Calculated properties

With r2SCAN meta-GGA, we obtain for orthorhombic Mn2Cu2Sn3 in Pnma a shear modulus of 44 GPa and a tensile modulus of 110 GPa.